Simulation summary

beta-Si3N4, complex of a phosphorus dopant on a silicon site and a phosphorus dopant on a silicon site (P_Si–P_Si), spin-polarized, total moment 1 μB at charge state +1 and 0 μB at charge state 0, not the lowest-energy structure but a metastable one at charge state +1 by DD-r2SCAN (remark: it has rearranged away from the named sites; one charge is never the lowest (negative U); from an extrapolated curve; such barriers missed their lab check, and real ones can be far lower) -> classical thermal barrier for electron capture from the 1D configuration-coordinate model, starting charge state +1 1.42 eV, height of the crossing point above the initial-state minimum in the configuration coordinate diagram, hole capture at q = 0 0.30 eV